First-principles data

Task: estimate the r2SCAN on HSE06 geometries result for a defect pair of N at the C position and Cl at the C position (NC–ClC) in 4H-SiC (4H polytype, charge -1, spin 1/2, on the hexagonal site of C and the hexagonal site of C, about C1 symmetry, nucleus: Si with 4 C at 1.88 to 1.89 Å, 2.68 Å from the atom with the most spin).
Answer: integrated spin magnetization in the atom's Voronoi volume 0.059 electrons

Task: estimate the HSE06 result for S on O's site next to W on Hf's site in monoclinic HfO2 (space group P21/c) (charge -1, spin 3/2, on the O site with 3 Hf at a mean 2.08 Å, about C1 symmetry, nucleus: Hf with 6 O at 2.09 to 2.21 Å and 1 S at 2.40 Å, 4.39 Å from the atom with the most spin).
Answer: integrated spin magnetization in the atom's Voronoi volume 0.025 electrons, spin-up minus spin-down s occupation in the atom's PAW sphere 0.001 electrons, atomic p spin population ρ_p (PAW sphere) 0.001 electrons and d-projected spin magnetization within the atom's PAW sphere 0.018 electrons